We ran r2SCAN meta-GGA on YGa2Si (space group P4/mmm) and found that its σ_abs/V for a small spherical nanoparticle in water at λ = 400–700 nm is 10 μm²/μm³ and its σ_abs/V for a small spherical nanoparticle in water at λ = 700–1350 nm is 3.0 μm²/μm³. We ran r2SCAN+rVV10 on Ba2Ni2Ga (space group R-3m) and found that its Ga 4p orbital occupancy per atom is 2.9 and its Ga 4p-band center vs. E_F (occupied states) is -2.71 eV. When ScGaF6 (space group Fm-3m) is calculated with r2SCAN meta-GGA, the F 2p orbital occupancy per atom is 5.6 and the occupied F 2p band centre relative to the VBM is -1.41 eV. We ran r2SCAN meta-GGA on LaZnGa2 (space group Pnma) and found that its La 5d contribution to N(E_F) in states per eV per La atom is 0.65, its La 4f contribution to N(E_F) in states per eV per La atom is 0.082, its Zn 3d contribution to N(E_F) in states per eV per Zn atom is 0.012, its Ga 4s contribution to N(E_F) in states per eV per Ga atom is 0.024 and its Ga 4p contribution to N(E_F) in states per eV per Ga atom is 0.28.